As measured, CaHPO4 (triclinic, P-1) has a density of 2.92 g/cm³. triclinic calcium hydrogen phosphate [P1, #1] was studied in r2SCAN, where its density equals 2.92 g/cm³, its energy above competing phases equals -7 meV/atom and its cohesive energy equals 5.33 eV/atom. In2GeSe [I-42d, #122] was studied in r2SCAN+rVV10, where its density equals 5.42 g/cm³, its energy above competing phases equals 15 meV/atom and its cohesive energy equals 3.33 eV/atom. As measured, CoB (Pnma) has a density of 7.32 g/cm³ (theoretical density). cobalt monoboride [Pnma, #62] was studied in r2SCAN+rVV10, where its density equals 7.71 g/cm³, its energy above competing phases equals -131 meV/atom, its cohesive energy equals 5.95 eV/atom and its states at Fermi level equals 0.11 per eV per atom. Within r2SCAN, Sc4SnN3 [P6_3/mmc, #194] is found to have a density of 5.02 g/cm³, an energy above competing phases of 4 meV/atom, a cohesive energy of 6.02 eV/atom and a states at Fermi level of 0.17 per eV per atom. In the lab, CdO (Fm-3m) shows a density of 8.2386 g/cm³ (rock salt, 300 K, X-ray density) and a cohesive energy of 148 kcal/mol. monteponite (cadmium(II) oxide) was studied in r2SCAN+rVV10, where its density equals 8.28 g/cm³ and its cohesive energy equals 3.40 eV/atom. Within r2SCAN+rVV10, Eu2Zn2As3 [C2/m, #12] is found to have a density of 6.99 g/cm³, an energy above competing phases of 4 meV/atom, a cohesive energy of 3.47 eV/atom and a states at Fermi level of 0.16 per eV per atom. Measurements on Mn7SiO12 (I41/acd) find a density of 4.77 g/cm³ (braunite, single crystal, measured density). Within r2SCAN+U, braunite Mn7SiO12 is found to have a density of 4.77 g/cm³ and an energy above competing phases of -27 meV/atom. When GeO2 (P3121) is measured, the density is 4.23 g/cm³ (trigonal, C8 type) and the cohesive energy is 4.9094 eV per atom (hexagonal, 0 K). hexagonal germania was studied in r2SCAN+rVV10, where its density equals 4.39 g/cm³, its energy above competing phases equals 102 meV/atom and its cohesive energy equals 5.05 eV/atom.